First-principles data

indium sulfide InS [P2/m, no. 10], carriers: holes, level: amset-hse06, length: 16, thickness: 5, oxide: 1, gates: 2, supply: 0.7, off: -8; HSE06; subthreshold swing of the p-type transistor 69 mV per decade; drain-induced barrier lowering of the p-type transistor 46 mV/V; mobility of holes along the channel 55.6 cm²/(V s); rate at which polar phonons scatter the channel's holes 66.0 per ps